We ran r²SCAN+rVV10 on the reaction WF6 → WF5* + F* (dissociative adsorption) on bare alpha-quartz SiO2 (0001) with bridging-oxygen (siloxane) termination (A_cell = 1.44 nm²) (remark: charges from the smooth valence density) and found that its Σq_Bader over the gas-derived atoms at the TS is -0.30 e.

When the etch step ClF3(g) → ClF2 (on 1 O) + F (on 1 Zr) (ClF3 breaking its Cl-F bond) on clean monoclinic ZrO2(-111) surface (A_cell = 1.33 nm²) is calculated with r²SCAN+rVV10 (remark: other bonds change too; charges from the smooth valence density), the transition-state Bader charge summed over all atoms of the incoming gas is -0.40 e.